First-principles data

r2SCAN-D4//ωB97X-D3(BJ) predicts that gaseous MoF(OH) (name: fluoro(hydroxo)molybdenum) has a ΔE_elec(triplet − quintet) of 0.77 eV.